Crystal  Space group  System  Functional  Remark  E_surf [J m⁻²]
Ti2MoN3  R-3m  (01-18) surface  DFT (r2SCAN)  -  1.5
Ca3La2Te2O12(1 0 0)  P21/c  -  DFT (r2SCAN)  -  0.9
hexagonal Al4SiC4(21-30)  -  -  r2SCAN+rVV10  -  2.2
Nb2SiBAs2(0 0 1)  P-4m2  -  DFT (r2SCAN)  -  0.8
Cs7Zn12InSe16  P1  (-111) surface  r2SCAN+rVV10  -  0.4
TaIr7(0 0 1)  P4/mmm  -  DFT (r2SCAN)  -  3.0
ZnPt3O7(0001)  R-3  -  DFT (r2SCAN)  -  0.2
Sm2(O2)(SeO3)2·2H2O(0 2 1)  P21/c  -  r2SCAN+rVV10  -  0.6
WO2 (tungsten dioxide)  P21  (0 1 0) surface  r2SCAN+U  may be polar  1.8
Zr5CN4(01-18)  R-3m  -  DFT (r2SCAN)  -  1.9
double perovskite Ba2MgMoO6(1 0 0)  -  -  DFT (r2SCAN)  -  1.2
BePtBr6(0 1 0)  P1  -  DFT (r2SCAN)  -  0.1
ScZr2SnN2(10-11)  P63/mmc  -  DFT (r2SCAN)  -  1.5
A15 Mo3Ge(3 1 0)  Pm-3n  -  DFT (r2SCAN)  -  2.7
Mg3B2N4(1 1 3)  Ccce  -  DFT (r2SCAN)  -  0.7
GeH2TeO6  P1  (001) surface  r2SCAN+D4  may be polar  0.9